First-principles data

interstitial O in loosely packed, low-density amorphous InGaZnO4 (5.24 g/cm³), E_F = E_CBM, μ = ½E(O2) | DFT-r2SCAN (remark: a learned potential made the glass; not checked against measurements, and a related check on crystals missed) | σ of the defect formation energy E^f over all sampled sites for q = 0: 0.17 eV | σ of the defect formation energy E^f over all sampled sites for q = -2: 0.40 eV